Calculated properties

We ran r2SCAN on Zn$_{16}$Se$_{15}$I(041) in Cm and found that its surface energy per unit area is 0.3 J m-2.
We ran r2SCAN+rVV10 on Ti$_6$ON$_2$(103) in P4$_2$/mnm and found that its surface energy per unit area is 2.8 J m-2.
When the (110) surface of alumotantite (AlTaO$_4$) is calculated with r2SCAN, the surface energy per unit area is 1.4 J m-2.
When the (10-11) surface of Ta2AlC in P63/mmc is calculated with LDA, the surface energy per unit area is 2.8 J m-2.
When Zr$_4$Zn$_2$O(001) in C2/m is calculated with r2SCAN, the surface energy per unit area is 1.8 J m-2.
We ran r2SCAN+rVV10 on the (310) surface of Ba3Bi4O12 in Im-3m and found that its surface energy per unit area is 1.0 J m-2.
When the (112) surface of Nb2Cu2Ga3 in Cmcm is calculated with r2SCAN, the surface energy per unit area is 1.6 J m-2.
We ran r2SCAN+rVV10 on AgMgGaSe$_3$(010) in Cm and found that its surface energy per unit area is 0.5 J m-2.
When CaMg$_7$Zn$_4$O$_{12}$(01-12) in P3m1 is calculated with r2SCAN, the surface energy per unit area is 1.4 J m-2.
We ran r2SCAN on MgZn$_2$Te$_3$(130) in Imm2 and found that its surface energy per unit area is 0.5 J m-2.
When Sr$_7$PbTa$_{16}$O$_{48}$(010) in Cm is calculated with r2SCAN, the surface energy per unit area is 1.3 J m-2.
When CuCdGaSe$_3$(112) in Cm is calculated with r2SCAN, the surface energy per unit area is 0.4 J m-2.
When the (110) surface of Li2Sn2S3 in C2/c is calculated with r2SCAN+rVV10, the surface energy per unit area is 0.4 J m-2.
We ran r2SCAN+rVV10 on the (110) surface of Rb₂HgSnTe₄ in I-42m and found that its surface energy per unit area is 0.3 J m-2.
We ran r2SCAN on the (101) surface of SrMgPd in Pnma and found that its surface energy per unit area is 0.6 J m-2.
When Cu$_2$CdGeTe$_2$Se$_2$(113) in Fmm2 is calculated with r2SCAN+rVV10, the surface energy per unit area is 0.5 J m-2.
We ran r2SCAN on Sr$_{17}$Cu$_{18}$HgP$_{18}$(10-11) in P-3m1 and found that its surface energy per unit area is 0.9 J m-2.
We ran r2SCAN on Ga$_{27}$As$_{25}$N$_2$(011) in P1 (remark: may be polar) and found that its surface energy per unit area is 0.9 J m-2.
When the (100) surface of Hf3TiO8 in I-42m is calculated with r2SCAN, the surface energy per unit area is 1.6 J m-2.
When Er$_4$Pd$_3$Cu(111) in Im-3m is calculated with r2SCAN, the surface energy per unit area is 1.3 J m-2.
We ran r2SCAN+rVV10 on CuCd$_2$GaTe$_4$(110) in I-42m and found that its surface energy per unit area is 0.4 J m-2.
When TiCu$_3$Zn(100) in Cmcm is calculated with r2SCAN, the surface energy per unit area is 1.8 J m-2.
We ran r2SCAN on the (001) surface of GeMoO2 in P-1 and found that its surface energy per unit area is 0.5 J m-2.
When the (111) surface of Sc2OsAu in Fm-3m is calculated with r2SCAN+rVV10, the surface energy per unit area is 1.9 J m-2.
We ran r2SCAN on Zr$_2$VRe$_3$(10-12) in P6$_3$/mmc and found that its surface energy per unit area is 3.0 J m-2.
When the (110) surface of Hf5Se4 in I4/m is calculated with r2SCAN, the surface energy per unit area is 0.7 J m-2.
When the (311) surface of Zr3V3C in Fd-3m is calculated with r2SCAN, the surface energy per unit area is 2.0 J m-2.
When HfMoP(20-21) in P-62m is calculated with r2SCAN, the surface energy per unit area is 2.4 J m-2.
When LaCo$_4$B(10-11) in P6/mmm is calculated with r2SCAN, the surface energy per unit area is 1.7 J m-2.
When tetragonal TlInTe$_2$(321) in I4/mcm is calculated with r2SCAN+rVV10, the surface energy per unit area is 0.4 J m-2.
We ran r2SCAN on La$_{11}$LuGa$_{20}$O$_{48}$(100) in F222 (remark: may be polar) and found that its surface energy per unit area is 1.4 J m-2.
When Ta$_4$GaB(110) in P4/nbm is calculated with r2SCAN, the surface energy per unit area is 3.2 J m-2.